| formula | symmetry | method | remark | result |
|---|---|---|---|---|
| LiLuZn | P-62m | SevenNet-l3i5 (machine-learned potential) | - | bulk modulus 51 GPa |
| CaC2 | P42/mnm | HSE06 | - | calculated band gap 3.16 eV |
| Ta2NbTiS8 | Pmm2 | r2SCAN+SOC | - | density of states within about 0.4 eV of the Fermi level 0.471 states/eV per atom; largest spin moment on one atom 0.339 μB; largest orbital moment on one atom, in size 0.017 μB |
| Na2HgSnSSe3 | Cm | r2SCANh | - | calculated band gap 1.59 eV |
| NaAlTe2 | I-42d | HSE06 | - | lowest optical phonon at the zone centre (negative if imaginary) 39.71 cm⁻¹ |
| GaSb3SeTe5 | Pm | r2SCAN+D3(BJ) | - | lowest optical phonon at the zone centre (negative if imaginary) 18.61 cm⁻¹ |
| Sr2Ge3Al5 | P-4m2 | PET-MAD-S 1.6 (machine-learned potential) | - | volume 22.1 Å³ per atom |
| HfZrBr8 | P2 | TASK | doubtful | hole mass (harmonic mean over directions) 2.474 m_e |
| Ru3Zn2Si | Cmmm | r2SCAN+rVV10 | - | density of states within about 0.2 eV of the Fermi level 0.920 states/eV per atom |
| ScZrN2 | R-3m | PET-MAD-S 1.6 (machine-learned potential) | - | elastic constant C44 168.0 GPa; Poisson's ratio (Hill average) 0.202; longitudinal speed of sound in a polycrystal 8.513 km/s; transverse speed of sound in a polycrystal 5.200 km/s; elastic Debye temperature 752.8 K |
| YLuNb2O8 | C2 | PBEsol | - | longitudinal speed of sound in a polycrystal 6.086 km/s; transverse speed of sound in a polycrystal 3.176 km/s; elastic Debye temperature 463.6 K |
| Ca2HfZrSbP3 | Pm | SCAN+rVV10 | - | density of states within about 0.2 eV of the Fermi level 0.153 states/eV per atom |